Task: estimate the DFT (PBEsol) result for Ra2CdSeO6 (Fm-3m) (on the lattice of Ra2ZnSeO6).
Answer: lowest optical phonon frequency at Γ (imaginary shown as negative) 107.4 cm⁻¹

Task: estimate the r²SCAN+rVV10+SOC result for PtZrS3Te (P3m1) ((0001) in-plane biaxial strain of -1%).
Answer: volume 23 A^3/atom